At the DFT (PBE) level, NdRu₂BeGa₂ (P4/mmm) (remark: 4f moments left out) shows a magnetic moment of 0.00 μB/atom.

At the DFT (PBE) level, Ta₂Os (Cmcm) shows a magnetic moment of 0.00 μB/atom.

At the r2SCAN+rVV10 level, Ba₂ThP₂ (R3̄m) shows a magnetic moment of 0.00 μB/atom.

According to DFT (PBE), NbBO₄ (I4₁/a) has a magnetic moment of 0.00 μB/atom.